Computed values

## Na3TaSSe3 (R3m, rhombohedral)
PET-OMAD-S+D3(BJ) (machine-learned potential) results
E_form: -0.81 eV atom⁻¹

## Zr5In (P-62m, hexagonal)
PET-OMat-S (machine-learned potential) results
G_VRH: 43.48 GPa
E_VRH: 112.4 GPa
single-crystal elastic constant C11: 149.0 GPa
single-crystal elastic constant C12: 50.40 GPa
single-crystal elastic constant C13: 63.44 GPa
single-crystal elastic constant C33: 163.2 GPa

## Ta4Cr3 (P6/mmm, hexagonal), +2.4% uniaxial deformation along [0001]
BEEF-vdW results
V/N: 15.8 Å^3/atom

## ZnSnN2 (R-3m, rhombohedral)
DFT-HSE06 results
computed smallest direct gap: 2.155 eV

## AgHg2InSeS3 (Cm, monoclinic)
PBEsol+D3(BJ) results
remark: doubtful: it includes the strain energy of another functional's geometry
mixing energy relative to AgHg2InS4 and AgHg2InSe4 in the Cm structure: 1.143 meV atom⁻¹

## HfVPtS6 (P3m1)
OFR2 results
remark: doubtful: it includes the strain energy of another functional's geometry
E_form: -1.03 eV atom⁻¹

## Be5Sc (P6/mmm, hexagonal)
DFT-HSE06 results
V/N: 10.4 Å^3/atom

## NaBrF2 (P63/mmc)
DFT-PBEsol results
CBM effective mass: 0.81 m₀

## HfZrSn (I4mm, tetragonal)
PET-OMat-S (machine-learned potential) results
G_VRH: 40.73 GPa
E_VRH: 108.1 GPa
single-crystal elastic constant C11: 131.3 GPa
single-crystal elastic constant C12: 116.8 GPa
single-crystal elastic constant C13: 70.08 GPa
single-crystal elastic constant C33: 163.6 GPa

## ScIr2In (Fm-3m)
DFT-PBEsol results
bulk modulus B0: 197 GPa

## SnGeO4 (Pmmm, orthorhombic)
DFT-HSE06 results
cell length a: 3.032 Å
lattice constant b: 6.487 Å
lattice parameter c: 6.532 Å
crystallographic density Dx: 6.601 g cm⁻³
average nearest-neighbor distance ⟨dNN⟩: 1.941 Å

## La2MnO2 (I4/mmm, tetragonal)
DFT-PBEsol results
remark: not the ground state
V/N: 21.8 Å^3/atom